Compound	Symmetry	System	Method	Remark	Isotropic ¹¹B hyperfine coupling a [MHz]	Axial ¹¹B hyperfine coupling b (A∥ = a + 2b) [MHz]
h-BN	No. 194	Mg substituting for B next to O substituting for N, at the measured lattice, charge +1, spin 1/2, about Cs symmetry, nucleus: B with 3 N at 1.43 to 1.47 Å, 1.43 Å from the atom with the most spin, mean of 2 alike	HSE06	in a test radical the isotropic part was over 25% off the all-electron value	-2.35	4.47